We ran r2SCAN on Pd3NaAg2O6 (P2/m) and found that its average distance from the Na site to its 4 nearest neighbors is 2.237 Å. We ran HSE06 on Na₂CdSiS₃Te (Cm) and found that its average distance from the Na site to its 4 nearest neighbors is 2.880 Å. We ran r2SCAN on Na2HgSiS2Se2 (C2) and found that its average distance from the Na site to its 4 nearest neighbors is 2.873 Å. When CaNa2SiSTe3 (Cm) is calculated with r2SCAN, the average distance from the Na site to its 4 nearest neighbors is 3.191 Å. When K2Na2PbO4 (C2/m) is calculated with HSE06, the average distance from the Na site to its 4 nearest neighbors is 2.262 Å. When Na₂ZnSnSTe₃ (Cm) is calculated with r2SCAN, the average distance from the Na site to its 4 nearest neighbors is 2.970 Å. When MgNa₂SnSSe₃ (Cm) is calculated with r2SCAN, the average distance from the Na site to its 4 nearest neighbors is 2.812 Å.